DFT results

[r²SCAN on HSE06 geometries] cubic yttrium oxide, Zr–Ca defect pair (Zr_Y–Ca_Y), charge -1, spin 1/2, on the Y site with 6 O at a mean 2.28 Å and the Y site with 6 O at a mean 2.28 Å, about C1 symmetry, nucleus: Y with 6 O at 2.24 to 2.37 Å, 3.81 Å from the atom with the most spin (remark: hardly checked against measurements for such a metal; the orbital term is left out, and may be large; the isotropic part lacks core polarization): A_iso(⁸⁹Y) = -9.85 MHz, axial component b of the ⁸⁹Y hyperfine tensor (where A∥ = a + 2b) = -2.45 MHz